1. amorphous HfOF2, top Hf atom (originally bonded to 6 F) carrying 3 NMe2 (the surface has 3 F fewer), 1.39 nm^2 surface supercell: r2SCAN+rVV10 (remark: one site of one small amorphous model) Bader charge of the Hf atom 2.66 e, total Bader charge of the ligands -1.59 e, outward displacement of the Hf atom -0.03 Å, length of the Hf atom's shortest bond to the surface 2.04 Å, number of the Hf atom's remaining bonds to the surface 2